formula, symmetry, theory, remark, result
NaInP2Se3S3, No. 1, r²SCAN+D3(BJ), -, average electron effective mass 0.39 m₀
lutetium gold oxide (Lu2AuO2), No. 139, DFT-r2SCAN, doubtful: two programs disagree under PBEsol, c-axis resistivity–mean free path product 1697 10⁻¹⁶ Ω m²
intermetallic PtPd, No. 59, PET-OMAD-S (machine-learned potential), -, Voigt–Reuss–Hill shear modulus 47.70 GPa; Hill Young's modulus EH 134.1 GPa; ν (Hill average) 0.406; vL (polycrystal) 4.202 km/s; vt (polycrystal) 1.675 km/s; θD from the mean sound velocity 230.5 K
Cs2Rb2TeHI, Imm2, DFT-r2SCAN, -, formation enthalpy -1.1 eV per atom